Calculated properties

Formula & Symmetry & System & Theory & Remark & Result \\
\hline
tetragonal YCuBC & P4/nmm & - & SevenNet-0 (machine-learned potential) & - & volume per atom 12.7 A^3/atom \\
tetragonal Ta₄MoC₄ & I4/m & (100) facet, 13.8 Å thick film & HSE & - & calculated band gap 0.00 eV \\
rhombohedral AgGePS & R3m & - & SCAN+rVV10 & - & density of electronic states g(E) within roughly 0.4 eV on either side of the Fermi level 0.087 states/eV per atom \\
Ti3Nb2C4 & C2/m & (001) surface, 6.5 Å film & r²SCAN & - & work function φ 3.43 eV \\
Bi₂Sb₂S₃Se₃ & - & V_Se⁰ center (next to 3 Bi and 2 Sb) in a sheet, 30-atom supercell & HISS & - & valence band maximum below the vacuum level 5.54 eV \\
L12 YPd₃ & - & - & r²SCAN+SOC & - & density of electronic states g(E) within roughly 0.2 eV on either side of the Fermi level 0.397 states/eV per atom; average v_F 5.228 10⁵ m/s \\
tetragonal FePd₄ & I4/m & (110) facet, 4.3 Å thick film & r²SCAN & - & density of electronic states g(E) within roughly 0.2 eV on either side of the Fermi level 0.995 states/eV per atom; DOS spin polarization near E_F -62.70 %; highest spin moment of any atom 3.537 μB \\
orthorhombic Ca₆HfSe₅S₃ & Fmm2 & - & AK13 & - & directionally averaged hole effective mass (harmonic mean) 0.826 m0 \\
rhombohedral Cs₂Rb₂HgBi₂ & R3̄m & (112̄0) facet, 12.7 Å thick film & r²SCAN & - & valence band maximum below the vacuum level 2.68 eV \\
orthorhombic Sr₂Si₂S₃O₃ & Fmmm & - & WC & - & density of electronic states g(E) within roughly 0.4 eV on either side of the Fermi level 0.198 states/eV per atom \\
hexagonal BaFe₂Al₉ & P6/mmm & Al_Fe⁰ center, 24 atoms per supercell, pure elements as reference & r²SCAN-L & doubtful: it includes the strain energy of another functional's geometry & formation energy E_f 1.98 eV \\
tetragonal FeIn₂Se₄ & I4̄ & Cu_Fe center, 1 of 5 replaced & MACE-MPA-0 (machine-learned potential) & - & ΔE_sub -0.41 eV \\